Calculated properties

crystal	theory	remark	result
a-Si-Zr-O-N (cation ratio Si:Zr = 93:7, N/(N+O) = 0.62)	r2SCAN+rVV10	a learned potential made the glass	mass density (ρ) 3.052 g/cm^3; Young modulus 184 GPa; mean coordination of the cations 4.13; mean bond length ⟨d⟩ 1.748 Å; formation energy per atom -1.75 eV/atom
a-Ge–As–Se (9 at.% Ge, 39 at.% As and 52 at.% Se)	r2SCAN+rVV10	a learned potential made the glass	mass density (ρ) 4.429 g/cm^3; Young modulus 17.5 GPa; average coordination number 2.57; mean bond length ⟨d⟩ 2.430 Å; formation energy per atom -0.0583 eV/atom
a-In-Zn-O (cation ratio In:Zn = 85:15)	r2SCAN+rVV10	a learned potential made the glass	mass density (ρ) 6.680 g/cm^3; Young modulus 99.7 GPa; mean coordination of the cations 5.31; mean bond length ⟨d⟩ 2.135 Å; formation energy per atom -1.74 eV/atom
amorphous Ta46Ti44Ni10	DFT (r2SCAN)	a learned potential made the glass	mass density (ρ) 10.69 g/cm^3; average coordination number 12.4; mean bond length ⟨d⟩ 2.904 Å; formation energy per atom 0.0738 eV/atom
a-Hf0.52Si0.27Sr0.11Zr0.1Ox	r2SCAN+rVV10	a learned potential made the glass	mass density (ρ) 6.460 g/cm^3; Young modulus 99.6 GPa; mean coordination of the cations 5.71; mean bond length ⟨d⟩ 2.085 Å; formation energy per atom -3.47 eV/atom
a-Si-La-Zr-O-N (cation ratio Si:La:Zr = 52:29:19, N/(N+O) = 0.35)	r2SCAN+rVV10	a learned potential made the glass	mass density (ρ) 4.596 g/cm^3; Young modulus 114 GPa; mean coordination of the cations 5.32; mean bond length ⟨d⟩ 2.131 Å; formation energy per atom -2.66 eV/atom
amorphous Co60B20Ti10W10	DFT (r2SCAN)	a learned potential made the glass	mass density (ρ) 9.410 g/cm^3; average coordination number 12.0; mean bond length ⟨d⟩ 2.473 Å; formation energy per atom -0.0256 eV/atom
a-AlCaGeOx (Al:Ca:Ge = 78:12:10)	r2SCAN+rVV10	a learned potential made the glass	mass density (ρ) 3.275 g/cm^3; Young modulus 129 GPa; mean coordination of the cations 4.81; mean bond length ⟨d⟩ 1.911 Å; formation energy per atom -3.07 eV/atom
a-Ge–Sb–Se (24 at.% Ge, 42 at.% Sb and 34 at.% Se)	r2SCAN+rVV10	a learned potential made the glass	mass density (ρ) 5.369 g/cm^3; Young modulus 29.1 GPa; average coordination number 2.97; mean bond length ⟨d⟩ 2.650 Å; formation energy per atom -0.0260 eV/atom
amorphous Fe55Nb20Ta13Si12	DFT (r2SCAN)	a learned potential made the glass	mass density (ρ) 9.104 g/cm^3; average coordination number 12.5; mean bond length ⟨d⟩ 2.709 Å; formation energy per atom 0.0144 eV/atom
a-Zn0.49Ga0.26W0.14Sn0.11Ox	r2SCAN+rVV10	a learned potential made the glass	mass density (ρ) 6.024 g/cm^3; Young modulus 94.3 GPa; mean coordination of the cations 4.70; mean bond length ⟨d⟩ 1.953 Å; formation energy per atom -1.86 eV/atom
amorphous Si52Mg37Al11 oxide	r2SCAN+rVV10	a learned potential made the glass	mass density (ρ) 2.691 g/cm^3; Young modulus 93.0 GPa; mean coordination of the cations 4.35; mean bond length ⟨d⟩ 1.812 Å; formation energy per atom -3.00 eV/atom
Co–B–P amorphous alloy (69 at.% Co, 15 at.% B and 16 at.% P)	DFT (r2SCAN)	a learned potential made the glass	mass density (ρ) 7.821 g/cm^3; average coordination number 11.5; mean bond length ⟨d⟩ 2.401 Å; formation energy per atom -0.114 eV/atom
a-Si-Mg-Ba-Al-O-N (cation ratio Si:Mg:Ba:Al = 62:17:11:10, N/(N+O) = 0.2)	r2SCAN+rVV10	a learned potential made the glass	mass density (ρ) 3.109 g/cm^3; Young modulus 90.9 GPa; mean coordination of the cations 4.54; mean bond length ⟨d⟩ 1.965 Å; formation energy per atom -2.64 eV/atom
nickel-zirconium amorphous alloy (50 at.% Ni and 50 at.% Zr)	DFT (r2SCAN)	a learned potential made the glass	mass density (ρ) 7.526 g/cm^3; average coordination number 12.1; mean bond length ⟨d⟩ 2.867 Å; formation energy per atom -0.305 eV/atom
a-Ge–Te–Se (50 at.% Ge, 33 at.% Te and 17 at.% Se)	r2SCAN+rVV10	a learned potential made the glass	mass density (ρ) 5.328 g/cm^3; Young modulus 31.0 GPa; average coordination number 3.01; mean bond length ⟨d⟩ 2.635 Å; formation energy per atom 0.00614 eV/atom